Computed values

r²SCAN+rVV10 gives the reaction O-SiMe2(NMe2)* + H → O-SiMe(NMe2)* + CH4 (ligand's removal by a hydrogen atom; following O-H* + SiMe2(NMe2)2 → O-SiMe2(NMe2)* + HNMe2; the grafted Si is bonded to one O of the surface) on α-cristobalite SiO2(101) surface with a single-silanol density of 4.9 nm⁻² (1.63 nm² slab cell) a net charge of the reacting Si atom from Bader analysis of the transition state of 2.63 e, a net charge of the reacting C atom from Bader analysis of the transition state of -0.36 e and a net charge of the reacting H atom from Bader analysis of the transition state of -0.09 e.